r2SCAN predicts that an O atom (bonded to 2 In and 1 Ga; 3.02 Å from the defect) at interstitial H (charge -1; as a hydroxyl; nearest metals Ga at 2.4 Å, Ga at 2.4 Å, Zn at 2.6 Å, Zn at 3.1 Å and Zn at 3.1 Å) in amorphous form of InGaZnO₄ (remark: not checked against measurements; a learned potential made the glass; metals trap two of the electrons, and in HSE06 such forms are almost never as stable as charge +1; includes a lasting rearrangement of the glass; without the cell's charged background, about 0.2 eV higher per unit of positive charge; with the core hole its sign may differ) has an initial-state O 1s binding-energy shift (relative to its element's mean in the defect-free film) of 0.19 eV and an initial-state O 1s binding-energy shift (relative to the same atom without the defect) of -0.06 eV.